β-CsCl, (110) surface plane, 14.6 Å thick / PET-MAD-S 1.6 (machine-learned potential) / surface energy 0.23 J/m²
CuAu-type NaBi, (110) surface plane, 12.0 Å thick / AM05 / surface energy 0.37 J/m²
rhombohedral SiC₃ in R3m, No. 160, (112̄0) surface plane, 4.2 Å thick / PBE+D3(BJ) (remark: doubtful: it includes the strain energy of another functional's geometry) / surface energy 2.21 J/m²
tetragonal SrAu₂As₂ in P4/nmm, No. 129, (100) surface plane, 6.8 Å thick / PBE (remark: doubtful: it includes the strain energy of another functional's geometry) / surface energy 0.55 J/m²
hexagonal Ag₃Cd in P6₃/mmc, No. 194, (0001) surface plane, 7.1 Å thick / PET-OMat-S (machine-learned potential) / surface energy 0.67 J/m²
tetragonal WGeSi in I4mm, No. 107, (110) surface plane, 6.9 Å thick / PET-OMAD-S (machine-learned potential) / surface energy 1.98 J/m²
hexagonal La2O2S in P-3m1, (11-20) surface, 6.0 Å film / SevenNet-l3i5 (machine-learned potential) / surface energy 0.85 J/m²
tetragonal TaSi₂ in I4/mmm, No. 139, (001) surface plane, 8.2 Å thick / PET-OMAD-S (machine-learned potential) / surface energy 2.15 J/m²
ZB GaAs, (110) surface plane, 8.0 Å thick / LAK (remark: doubtful: it includes the strain energy of another functional's geometry) / surface energy 0.69 J/m² [lab value: surface energy 0.76 J/m² (single crystal, (110) face, double cantilever beam)]
tetragonal Ta₂W₂TiC₅ in I4/mmm, No. 139, (110) surface plane, 8.8 Å thick / r2SCAN (remark: doubtful: it includes the strain energy of another functional's geometry) / surface energy 1.41 J/m²
hexagonal TaCrC₂ in P6̄m2, No. 187, (112̄0) surface plane, 7.2 Å thick / PET-OMAD-S (machine-learned potential) / surface energy 1.50 J/m²
FeAs2 in Pnnm, (100) surface, 10.5 Å film / MACE-MPA-0 (machine-learned potential) / surface energy 1.81 J/m²